NaNbO3, (10-11) film, about 9 Å thick | HSE06@PBE | conduction band minimum below the vacuum level: 1.88 eV
IrRhCu6 (space group P-6m2), neutral Rh-on-Cu antisite (site 1 of 2), 24-atom cell | r2SCAN meta-GGA | mean radial shift ⟨Δr⟩ of the defect's first neighbours (negative if inward): 0.021 Å | largest host-atom relaxation distance: 0.044 Å
rhombohedral SrHfNi2Sb2 (space group R3m), neutral nickel antisite on the hafnium site, 24-atom cell | GGA-PBEsol (remark: doubtful) | density of states within about 0.4 eV of the Fermi energy: 0.457 states/eV per atom
anatase-type tin dioxide (space group I41/amd), (001) surface, 20.8 Å film | GGA-PBEsol (remark: doubtful: the k-mesh, or the interpolation on it, may be too coarse) | E_vac − E_F: 6.11 eV [experimental value: SnO2 (rutile, P42/mnm): work function 4.9 eV (nominal, varies with doping and surface)]